DFT results

We ran DFT (r2SCAN) on Na2AgNpSe4 (P2/m, #10) and found that its principal component of the electric field gradient at the silver site is 2.33 ×10²¹ V/m² and its Ag quadrupolar asymmetry parameter η_Q is 0.13. When K4IO6 (R-3c) is calculated with hybrid DFT (HSE06), the calculated E_g (direct) is 0.78 eV. When Cs2ZnPH (P2_1/m, #11) is calculated with hybrid DFT (HSE06), the calculated E_g (direct) is 2.29 eV and the calculated SOC-corrected band gap is 2.28 eV. We ran r2SCAN+rVV10 on C13H16N2O2 (Cc) and found that its ΔE(VB1–VB2) is 0.00 eV.